DFT results

| compound | symmetry | case | theory | remark | result |
|---|---|---|---|---|---|
| Al₂Ti₂O₇ (aluminum titanium oxide) | C2/c | pressure: 3 GPa | HSE06+BSE | - | binding energy of the first direct exciton 1.556 eV; lowest bright exciton energy 3.942 eV; 589 nm refractive index with excitonic contributions included 2.045 |
| Ca₄Te₃S | Pm3̄m | - | DFT (LDA) | doubtful: it includes the strain energy of another functional's geometry | heat of formation -1.76 eV atom⁻¹ |
| Ir-Mn compound Ir₄Mn | C2/m | pressure: 8 GPa | rMS-RPBEl | - | total magnetic moment per atom 0.00 μ_B/atom |
| La-Cd-Pb compound LaCdPb | P6₃mc | - | PET-MAD-S 1.6 (machine-learned potential) | - | heat of formation -0.57 eV atom⁻¹ |
| IrPtGe₂Si₂ | R3̄m | +2.4% equibiaxial strain in (0001), other strain components zero | DFT (PBEsol) | - | mean density of states in a window of roughly ±0.2 eV centred on EF 0.234 states/eV per atom; mean in-plane stress σ∥ (positive = tensile) 7.396 GPa |
| Ba₂BiVN₄ (barium bismuth vanadium nitride) | P4mm | - | DFT (r2SCAN) | - | theoretical band gap 0.00 eV |
| VWGe4 | C2/m | - | vdW-DF2 | - | cell volume per atom 16.9 Å3/atom |
| Cr-Al compound Cr₄Al₃ | I4/mmm | -1.6% (001) biaxial strain | DFT (r2SCAN) | doubtful | total magnetic moment per atom 0.16 μ_B/atom |
| SrCu₃InSe₄ (strontium copper indium selenide) | Ama2 | - | PBE0 | - | theoretical direct band gap 2.402 eV |
| Cu2ZnSnS4 | I-4 | -3.6% uniaxial strain along [110] | hybrid DFT (HSE06) | - | theoretical band gap 1.45 eV |
| BaEuCu₂Se₂F₂ | P4mm | +2% equibiaxial strain in (001), other strain components zero | hybrid DFT (HSE06) | - | highest spin magnetic moment among all atomic sites 6.722 μ_B |
| K₂BrI | P4/mmm | - | PET-OMat-S (machine-learned potential) | - | bulk modulus K 12 GPa |